{"compound": "tetragonal In2GaAlAs4", "space_group": "P-4m2", "method": "r2SCAN", "bulk modulus [GPa]": 66}
{"compound": "monoclinic ZrWN", "space_group": "Cm", "method": "vdW-DF-C09", "ΔHf [eV per atom]": -1.06}